Compound; Space group; Case; Functional; Remark; Result
free-standing (1̄11) slab of monoclinic (P21/c) ZrO₂ with 5 cation layers; -; uncapped, biaxial strain: -3%; r2SCAN+rVV10; not checked against measurements; "cation Bader charge averaged over cation layer 1 on both sides (layer 1 = outermost) 2.63 e; cation Bader charge averaged over cation layer 2 on both sides (layer 1 = outermost) 2.67 e; cation Bader charge averaged over cation layer 3 on both sides (layer 1 = outermost) 2.66 e"
amorphous Ta₂O₅ surface bearing 4.7 OH groups per nm²; -; "tetrakis(dimethylamido)hafnium adsorbed on a full inhibitor layer of aniline (bound by aniline + OH* → C6H6N* + H2O; 3.9 per nm²), less one molecule per cell,, 1.27 nm² periodic slab model"; r2SCAN+rVV10; "one patch of a glass that a learned potential made; the slab has a lower form"; "d(N_mol···H_inh), shortest 2.49 angstrom; height of the precursor Hf atom above the topmost heavy atom of the undisturbed layer 2.2 angstrom; net molecular charge in the adsorbed state (Bader partitioning) 0.00 e"
amorphous In-Ga-Zn-O (In:Ga:Zn = 10:1:1); -; "In atom (bonded to 6 O; 3.05 Å from the defect) at an O vacancy holding two H (charge 0; as two H on metals; the missing O was bonded to 4 In; nearest metals In at 2.1 Å, In at 2.2 Å, In at 2.3 Å, In at 2.3 Å and In at 3.4 Å)"; LAK on r2SCAN geometries; "such values missed their lab check, which had only other elements; a learned potential made the glass"; indium-115 quadrupolar coupling C_Q 244 MHz
ZrHfO₄; Pc; Ti interstitial, atomically ordered alloy, minimum-energy site along the migration pathway; hybrid DFT (HSE06); "depends on the cell's size; a rival form or path lies close; the supercell may bias an open shell's anisotropy; not checked against measurements"; "lowest eigenvalue of the elastic dipole tensor in charge state +2, with the Fermi level at the VBM (positive for lattice expansion) 18.8 eV; intermediate principal value of the force dipole tensor (elastic dipole, positive for dilation of the crystal) in the +2 charge state, EF at the valence band top 20.0 eV; P1 in the +2 charge state for EF = Ev (elastic dipole principal values ordered P1 ≥ P2 ≥ P3, positive for dilatation of the crystal) 32.2 eV"
tetragonal (P42/nmc) phase of HfO₂ doped with Al on 6.25% of cation sites, with 1.56% of the O sites vacant for charge compensation; -; polar-phase (001) in-plane lattice, ε∥ = -2%, this phase in its lowest-energy epitaxial orientation, single quasirandom Hf₃₀Al₂O₆₃ supercell; r2SCAN+rVV10; "not checked against measurements; the tetragonal cell is distorted, and is tetragonal only on average"; ⟨ε∞⟩ 4.63
O⁻ formation from gaseous SeOBr by electron-induced ion-pair dissociation, leaving SeBr⁺; -; -; ωB97M-V//ωB97X-D3(BJ); not checked against measurements; thermochemical threshold at 0 K 11.40 eV
B₄C; Cm; Cu interstitial; r2SCAN with HSE06 band edges; a lower state may be missing; "ZPL (h⁺ capture at q = -1) 2.70 eV; Franck-Condon shift dFC for capture of a hole by a center of charge -1 0.97 eV; 300 K emission peak width (FWHM) for capture of a VBM hole by the -1 charge state 0.60 eV"
gas-phase reaction cyclo[CHCHCHCHCHCHCHCH] → cyclo[CCHCHCCHCHCHCH] + H2; -; -; PBE0-D3(BJ); the same calculation in ωB97M-V missed its lab check on main-group barriers; "ΔH‡ at 298 K for one step 454.6 kJ/mol; S(TS) − S(reactants) at 298 K and 1 bar, single step 3 J/(mol K)"